First-principles data

transition-state theory on rev-vdW-DF2//r2SCAN+rVV10 gives bis(cyclopentadienyl)ruthenium adsorbed on a full inhibitor layer of butanal (bound by butanal → C4H8O*; 0.9 per nm²) on amorphous Si$_3$N$_4$, surface groups: 4.3 NH$_2$/nm² + 4.3 NH/nm² (1.16 nm² cell, gas at 10 Pa) (remark: not checked against measurements; one patch of a glass that a learned potential made; the slab has a lower form; with estimated vibrations) a log10(equilibrium coverage) of the molecularly adsorbed species at 250 °C, as a fraction of sites and with reactions neglected of -5.6.